DFT results

calcite-type aluminum orthoborate; G0W0@r²SCAN; calculated lowest direct G₀W₀ quasiparticle gap including SOC: 9.58 eV; calculated G0W0+SOC direct–fundamental gap difference: 0.13 eV
MgHfO3 (magnesium hafnate) (R3c, no. 161); G0W0@r²SCAN (with r²SCAN's spin-orbit coupling added); calculated lowest direct G₀W₀ quasiparticle gap including SOC: 7.64 eV; calculated G0W0+SOC direct–fundamental gap difference: 0.00 eV
Ruddlesden-Popper Al2La2O7Sr; G0W0@r²SCAN (with r²SCAN's spin-orbit coupling added); calculated lowest direct G₀W₀ quasiparticle gap including SOC: 5.66 eV; calculated G0W0+SOC direct–fundamental gap difference: 0.27 eV
MgSc2Te4 (Fd-3m, no. 227); G0W0@r²SCAN (with r²SCAN's spin-orbit coupling added); calculated lowest direct G₀W₀ quasiparticle gap including SOC: 1.38 eV; calculated G0W0+SOC direct–fundamental gap difference: 0.00 eV
AlCdGaTe4 (I-4, no. 82); G0W0@r²SCAN (with r²SCAN's spin-orbit coupling added); calculated lowest direct G₀W₀ quasiparticle gap including SOC: 2.13 eV; calculated G0W0+SOC direct–fundamental gap difference: 0.00 eV
ordered Mg0.5Zn0.5Se (P-4m2, no. 115); G0W0@r²SCAN (with r²SCAN's spin-orbit coupling added); calculated lowest direct G₀W₀ quasiparticle gap including SOC: 3.46 eV; calculated G0W0+SOC direct–fundamental gap difference: 0.00 eV
Ba2Ca2Sb2O (I4/mmm); G0W0@r²SCAN (with r²SCAN's spin-orbit coupling added); calculated lowest direct G₀W₀ quasiparticle gap including SOC: 1.16 eV; calculated G0W0+SOC direct–fundamental gap difference: 0.00 eV
As4CdGe2Mg (I-4, no. 82); G0W0@r²SCAN (with r²SCAN's spin-orbit coupling added); calculated lowest direct G₀W₀ quasiparticle gap including SOC: 1.14 eV; calculated G0W0+SOC direct–fundamental gap difference: 0.00 eV
Ba4SnS5 (Cm); G0W0@r²SCAN (with r²SCAN's spin-orbit coupling added); calculated lowest direct G₀W₀ quasiparticle gap including SOC: 2.88 eV; calculated G0W0+SOC direct–fundamental gap difference: 0.44 eV
cubic zinc selenide; G0W0@r²SCAN (with r²SCAN's spin-orbit coupling added); calculated lowest direct G₀W₀ quasiparticle gap including SOC: 2.70 eV; calculated G0W0+SOC direct–fundamental gap difference: 0.00 eV
BiSb3Se6 (Pmc21); G0W0@r²SCAN (with r²SCAN's spin-orbit coupling added); calculated lowest direct G₀W₀ quasiparticle gap including SOC: 1.24 eV; calculated G0W0+SOC direct–fundamental gap difference: 0.00 eV
Sr2Nb2O7 (strontium pyroniobate) (P2_1, no. 4); G0W0@r²SCAN (with r²SCAN's spin-orbit coupling added); calculated lowest direct G₀W₀ quasiparticle gap including SOC: 4.75 eV; calculated G0W0+SOC direct–fundamental gap difference: 0.00 eV